{"formula": "NiTlCsSe2", "sg": "Imm2, No. 44", "xc": "MACE-MPA-0+D3(BJ) (machine-learned potential)", "highest phonon frequency at q = 0 for the cell used in the calculation [cm^-1]": 278.3}
{"formula": "WRh2Ni", "sg": "Amm2", "xc": "GGA-PBEsol", "highest phonon frequency at q = 0 for the cell used in the calculation [cm^-1]": 279.9}
{"formula": "LiLuPdSi", "sg": "F-43m", "xc": "GGA-PBEsol", "highest phonon frequency at q = 0 for the cell used in the calculation [cm^-1]": 375.0, "Poisson's ratio (Voigt–Reuss–Hill average)": 0.303, "isotropic aggregate VP [km s⁻¹]": 4.581, "polycrystalline transverse sound velocity [km s⁻¹]": 2.436, "Debye temperature derived from elastic moduli [K]": 324.8}
{"formula": "GaInCdZnAg2", "sg": "Pm, No. 6", "case": "1:1 superlattice", "xc": "MACE-MPA-0 (machine-learned potential)", "remark": "doubtful: it relaxed to a cell whose proportions differ from the given one's by over 8%", "highest phonon frequency at q = 0 for the cell used in the calculation [cm^-1]": 133.5}
{"formula": "CuCNSe", "sg": "P63mc, No. 186", "xc": "MACE-MPA-0 (machine-learned potential)", "highest phonon frequency at q = 0 for the cell used in the calculation [cm^-1]": 2206}
{"formula": "HfZrAl", "sg": "Amm2", "case": "1 + 1 superlattice", "xc": "PET-MAD-S 1.6 (machine-learned potential)", "highest phonon frequency at q = 0 for the cell used in the calculation [cm^-1]": 288.8}
{"formula": "AuAgSr2Ba2O4F2", "sg": "Cm, No. 8", "case": "2:2 superlattice", "xc": "SevenNet-l3i5 (machine-learned potential)", "highest phonon frequency at q = 0 for the cell used in the calculation [cm^-1]": 521.8}
{"formula": "PNBr2", "sg": "Cmc21", "xc": "PET-MAD-S 1.6+D3(BJ) (machine-learned potential)", "highest phonon frequency at q = 0 for the cell used in the calculation [cm^-1]": 1219}